Calculated properties

[RPBE] Si at the (11-21)[1-100] symmetric tilt grain boundary in hcp Ru, 1.19 solute atoms per nm² (remark: the same calculation in r2SCAN missed its lab check): minimum segregation energy over all sites, relative to the most stable bulk Ru site (negative if bound) = -0.71 eV